Simulation summary

Compound & Case & Theory & Remark & Relative energy (vs. this slab's lowest-energy structure found) [meV per cation] \\
\hline
unsupported (101) nanosheet comprising 8 cationic layers of orthorhombic Pca21-HfO2 & polarization axis c, +3% applied biaxial strain, adsorbate-free & r2SCAN+rVV10 & not checked against measurements; includes the effect of the field from its faces' net charge; it may have no barrier to the lower form; only metastable & 61 \\
unsupported (011) nanosheet comprising 8 cationic layers of orthorhombic Pca21-Hf0.5Zr0.5O2 & 3 F⁻ added at the positive polar surface and 3 F replacing O at the negative one per 75 Å², 1×2 in-plane supercell, polar c axis, Hf planes alternating with Zr planes & r2SCAN+rVV10 & not checked against measurements; includes the effect of the field from its faces' net charge; it may have no barrier to the lower form; only metastable & 9 \\